DFT results

Crystal, Space group, Functional, Remark, Result
orthorhombic SrRhAs2, "Cmcm, orthorhombic", r2SCAN meta-GGA, -, enthalpy of formation -0.91 eV atom⁻¹
hexagonal Ti6NiSn2, "P-62m, hexagonal", r2SCAN meta-GGA, -, DOS at the Fermi level 0.57 per eV per atom
monoclinic Ba2Cu3ZnF14, "C2/c, monoclinic", r2SCAN meta-GGA, -, elastic stiffness constant C46 -7.0 GPa
orthorhombic TiV2Mo2, "Cmcm, orthorhombic", r2SCAN meta-GGA, -, Ti 3d partial density of states at the Fermi level per eV per Ti atom 0.83; V 3d partial density of states at the Fermi level per eV per V atom 1.07; Mo 4d partial density of states at the Fermi level per eV per Mo atom 0.62
In5Sn2Bi4, P2/m, r2SCAN+rVV10, -, average partial charge on indium by Bader partitioning 0.16 e; average partial charge on tin by Bader partitioning -0.04 e; average partial charge on bismuth by Bader partitioning -0.17 e
monoclinic Ca2Ag2Au, "C2/m, monoclinic", r2SCAN meta-GGA, -, (ρλ)_max (worst transport axis) 23.3 ×10⁻¹⁶ Ω m²
tetragonal BaV7O9, "P4/mmm, tetragonal", r2SCAN+U, -, average partial charge on barium by Bader partitioning 1.60 e; average partial charge on vanadium by Bader partitioning 1.42 e; average partial charge on oxygen by Bader partitioning -1.28 e
tetragonal ordered Cs0.5Rb0.5CuF4, "I-4, tetragonal", r2SCAN meta-GGA, -, per-atom electron population of the occupied F(2p) states 5.6; occupied F 2p band centre relative to the VBM -1.91 eV
monoclinic BaCuFeF7, "Cc, monoclinic", r2SCAN+U, -, per-atom electron population of the occupied F(2p) states 5.7; occupied F 2p band centre relative to the VBM -2.99 eV
triclinic C20H14Br4N6O6, "P-1, triclinic", r2SCAN+rVV10 shifted to the HSE06 gap, -, direct absorption edge (α = 1 μm⁻¹) 3.02 eV; computed absorption threshold measured from the band-gap energy 0.04 eV; direct absorption edge (α = 10 μm⁻¹) 4.31 eV; α_direct at λ = 589 nm 0.00 per μm; ideal solar cell efficiency for a 0.5 μm thick absorber with direct absorption only 2.2 %
orthorhombic Cs2KScBi2, "Ibam, orthorhombic", r2SCAN+rVV10, -, Bi-site Vzz 13.4 ×10²¹ V/m²; bismuth electric field gradient (EFG) asymmetry parameter 0.33; absolute value of the nuclear quadrupole coupling constant of bismuth 137 MHz; highest nuclear quadrupole resonance frequency of bismuth 22.6 MHz
Tb2Ni2In, P4/mbm, r2SCAN meta-GGA, -, bandwidth of hyperbolic dispersion 0.00 eV; mean imaginary dielectric constant ε₂ due to interband transitions at wavelengths of 800 to 2500 nm 43
triclinic C18H12N6NiS4, "P-1, triclinic", r2SCAN+rVV10, -, Ni-site Vzz -16.0 ×10²¹ V/m²; nickel electric field gradient (EFG) asymmetry parameter 0.59; absolute value of the nuclear quadrupole coupling constant of nickel 62.8 MHz; highest nuclear quadrupole resonance frequency of nickel 33.2 MHz
orthorhombic BiScO3, "Pnma, orthorhombic", HSE06 hybrid DFT, -, computed smallest valence-to-conduction band separation at the same k-point 4.04 eV; computed fundamental gap including spin–orbit effects 3.52 eV; computed min. direct gap (incl. SOC) 3.55 eV
tetragonal Y4ScAg5, "P4/mmm, tetragonal", r2SCAN meta-GGA, -, volume-specific absorption cross-section σ_abs/V of a small sphere in H₂O (400–700 nm) 33 μm²/μm³; volume-specific absorption cross-section σ_abs/V of a small sphere in H₂O (700–1350 nm) 7.9 μm²/μm³
orthorhombic Mg2Au9Zn3, "C222, orthorhombic", r2SCAN meta-GGA, -, average partial charge on magnesium by Bader partitioning 1.64 e; average partial charge on gold by Bader partitioning -0.57 e; average partial charge on zinc by Bader partitioning 0.62 e
monoclinic CaEu2ReO6, "P21/c, monoclinic", r2SCAN meta-GGA, -, computed energy band gap 0.00 eV
tetragonal Rb2CoV2O7, "P-421m, tetragonal", r2SCAN+U, -, Rb-site Vzz 2.27 ×10²¹ V/m²; rubidium electric field gradient (EFG) asymmetry parameter 0.55; absolute value of the nuclear quadrupole coupling constant of rubidium 7.34 MHz; highest nuclear quadrupole resonance frequency of rubidium 3.85 MHz; Co-site Vzz 6.11 ×10²¹ V/m²; cobalt electric field gradient (EFG) asymmetry parameter 0.00
tetragonal La5InTe4, "I4/m, tetragonal", r2SCAN+rVV10, "metallic, and in good metals electrons carry most of the heat", bulk-to-shear modulus ratio 1.96; longitudinal elastic wave velocity (vl) 3.82 km/s; speed of sound (transverse waves) 2.11 km/s; Debye sound velocity vD 2.35 km/s; TD 215 K; minimum lattice thermal conductivity κ_min 0.42 W m⁻¹ K⁻¹
orthorhombic V3ZnN, "Cmcm, orthorhombic", r2SCAN meta-GGA, -, (ρλ)_max (worst transport axis) 60.0 ×10⁻¹⁶ Ω m²
Hf6N, P-31m, r2SCAN meta-GGA, -, DOS at the Fermi level 0.66 per eV per atom
Mg2Cu3P, P63/mmc, r2SCAN meta-GGA, -, volume-specific absorption cross-section σ_abs/V of a small sphere in H₂O (400–700 nm) 13 μm²/μm³; volume-specific absorption cross-section σ_abs/V of a small sphere in H₂O (700–1350 nm) 5.1 μm²/μm³
monoclinic Na2TiOS2, "P21/c, monoclinic", r2SCAN meta-GGA, -, dNN(Ti–O) 1.84 Å; dNN(Ti–S) 2.23 Å; dNN(Na–O) 2.46 Å; dNN(Na–S) 2.81 Å
monoclinic NaLaFeWO6, "P21, monoclinic", r2SCAN+U, -, per-atom electron population of the occupied W(5d) states 3.0; occupied W 5d band centre relative to the VBM -5.99 eV; per-atom electron population of the occupied O(2p) states 4.9; occupied O 2p band centre relative to the VBM -4.06 eV